DFT results

## *NH$_2$NH → *NHNH + *H over Mo(111)
harmonic transition-state theory on optB88-vdW//rev-vdW-DF2 results
remark: the same calculation in rev-vdW-DF2 missed its lab check on barriers
log₁₀ of the forward rate constant k$_f$ (s⁻¹) at 200 °C: 5.8
log₁₀ of the forward rate constant k$_f$ (s⁻¹) at 300 °C: 7.1
log₁₀ of the forward rate constant k$_f$ (s⁻¹) at 400 °C: 8.0
log10 of the backward rate constant in site⁻¹ s⁻¹ at 300 °C and unit coverages: 4.0

## reaction acac* → CH3C(CH)O* + CH3CO* on Ru(10-15), acac: acetylacetonate
harmonic transition-state theory on rev-vdW-DF2 results
remark: this method missed its lab check on barriers
log₁₀ of the forward rate constant k$_f$ (s⁻¹) at 200 °C: 6.5
log₁₀ of the forward rate constant k$_f$ (s⁻¹) at 300 °C: 7.7
log₁₀ of the forward rate constant k$_f$ (s⁻¹) at 400 °C: 8.6
log10 of the backward rate constant in site⁻¹ s⁻¹ at 300 °C and unit coverages: 7.4